First-principles data

- diamond-cubic Ge in Fd-3m, Cr on Ge's site, at the measured lattice, charge -1, spin 3/2, about C3v symmetry, nucleus: Ge with 3 Ge at 2.42 to 2.46 Å and 1 Cr at 2.46 Å, 2.46 Å from the atom with the most spin, mean of 3 alike: DD-PBE0 on HSE06 geometries (remark: may be spin-contaminated; sensitive to the k-mesh; the isotropic part lacks core polarization) isotropic hyperfine coupling A$_{iso}$ of the ⁷³Ge nucleus 23.1 MHz, uniaxial part (A∥ − A$_{iso}$)/2 of the Ge-73 hyperfine tensor 1.75 MHz